We ran ωB97X-D3(BJ) on gaseous YEt2(OH)⁺ (doublet, rearranged, cation of: diethyl(hydroxo)yttrium) and found that its Hirshfeld charge q(Y) is 0.92 e and its Hirshfeld spin density on Y is 0.12.